DFT results

r²SCAN predicts that MgB₂C₂ (Cmce) has a VB1–VB2 splitting of 0.00 eV.
r²SCAN gives Sn₂MgBa₃ (Ibam) a VB1–VB2 splitting of 0.04 eV.
r²SCAN predicts that Bi₆ZnO₁₅P₂ (C2) has a VB1–VB2 splitting of 0.00 eV.
r²SCAN+rVV10 gives ZnK₃Br₅ (I4/mcm) a VB1–VB2 splitting of 0.10 eV.
r²SCAN gives LiN₂HO₆ (C2/c) a VB1–VB2 splitting of 0.00 eV.
r²SCAN+rVV10 predicts that LiBrO₄·3H₂O (P6₃mc) has a VB1–VB2 splitting of 0.06 eV.
r²SCAN gives RhGaNa₂O₄ (P2/m) a VB1–VB2 splitting of 0.43 eV.
r²SCAN+rVV10 predicts that Ba3Te2S (Immm) has a VB1–VB2 splitting of 0.00 eV.
r²SCAN gives Mg₃SrGeN₄ (I4₁/a) a VB1–VB2 splitting of 0.00 eV.
r²SCAN+rVV10 gives LiFr₂H₃ (Cmcm) a VB1–VB2 splitting of 0.00 eV.
r²SCAN+rVV10 gives AcI₂F (R3m) a VB1–VB2 splitting of 0.00 eV.
r²SCAN+rVV10 gives HgNaBr₃ (P-1) a VB1–VB2 splitting of 0.08 eV.
r²SCAN predicts that Cu₂NaPSe₄ (I-42m) has a VB1–VB2 splitting of 0.43 eV.
r²SCAN predicts that ordered Cs₀.₆₂₅Rb₀.₃₇₅F (R-3m) has a VB1–VB2 splitting of 0.00 eV.
r²SCAN predicts that lanthanum phosphate (LaPO₄) (Pnma) has a VB1–VB2 splitting of 0.00 eV.
r²SCAN predicts that Ti₃PdSr₄O₁₂ (P-1) has a VB1–VB2 splitting of 0.01 eV.
r²SCAN predicts that RhAlO₃ (P6₃/mmc) has a VB1–VB2 splitting of 0.00 eV.
r²SCAN+rVV10 predicts that Ac₂NTeF (I-4m2) has a VB1–VB2 splitting of 0.58 eV.
r²SCAN+rVV10 gives C₆H₁₆Cl₄N₄Pt (P2₁/c) a VB1–VB2 splitting of 0.00 eV.
r²SCAN predicts that Y2Cr3O12 (P-1) has a VB1–VB2 splitting of 0.04 eV.
r²SCAN+rVV10 predicts that SbOF (P21/m) has a VB1–VB2 splitting of 1.45 eV.
r²SCAN+rVV10 gives ZnCaSrSbAs (Cmc2₁) a VB1–VB2 splitting of 0.01 eV.
r²SCAN+rVV10 predicts that Ge2OF4 (Cc) has a VB1–VB2 splitting of 0.16 eV.
r²SCAN+rVV10 predicts that AcLi₂RbSb₂ (P-3m1) has a VB1–VB2 splitting of 0.00 eV.
r²SCAN gives SbB₂O₄F (P3₂) a VB1–VB2 splitting of 0.07 eV.
r²SCAN predicts that Li3PrAs2 (P-3m1) has a VB1–VB2 splitting of 0.11 eV.
r²SCAN predicts that neodymium tungstate (Nd₂W₃O₁₂) (C2/c) has a VB1–VB2 splitting of 0.00 eV.
r²SCAN gives Rb2NaRhH6 (P-3m1) a VB1–VB2 splitting of 0.00 eV.
r²SCAN gives ordered Rb₀.₅Na₀.₅F (P4/nmm) a VB1–VB2 splitting of 0.00 eV.
r²SCAN+rVV10 predicts that (C₆H₄O₂)(C₆I₂F₄) (P-1) has a VB1–VB2 splitting of 0.41 eV.
r²SCAN+rVV10 gives TaNa₃Se₃S (R3m) a VB1–VB2 splitting of 0.10 eV.
r²SCAN+rVV10 gives BaN₂H₆Br₂ (R-3m) a VB1–VB2 splitting of 0.51 eV.